Calculated properties

## strontium tin gallium silicide (Sr2SnGaSi) [Pm, No. 6]
DFT-r2SCAN results
formation energy: -0.55 eV per atom

## sodium strontium arsenide (NaSrAs) [F-43m, No. 216]
CAM-B3LYP results
theoretical band gap: 4.51 eV

## Sb4Se4TeS [P2/m], -1.5% biaxial strain in the (001) plane, other dimensions held
HISS results
theoretical band gap: 0.45 eV

## K5H4Br [Immm, No. 71]
DFT (LDA) results
mean electron effective mass: 0.59 electron masses